crystal  case  functional  result
the first intermediate in the aqueous oxidation of the Ge-Se bond of GeH2(OH)-SeGeH3 (a cluster model of GeSe) by H2O2  3 further explicit waters, etchant at 1 mol/L, multistep oxidation; at this point: with the bond whole after the oxidant has split  ωB97M-V/SMD//B3LYP-D4  Ge-Se Wiberg bond order (bond to the leaving group) 0.69; central Ge atomic charge (IAO) 0.90 e; IAO charge on the leaving Se 0.52 e
aqueous GeH2(OH)-SeGeH3  before any attack on the bond shown by the dash  ωB97M-V/SMD//B3LYP-D4  Ge-Se Wiberg bond order (bond to the leaving group) 0.98; central Ge atomic charge (IAO) 0.85 e; IAO charge on the leaving Se -0.39 e; HOMO energy -8.962 eV; E(LUMO) (may correspond to a diffuse state) 0.893 eV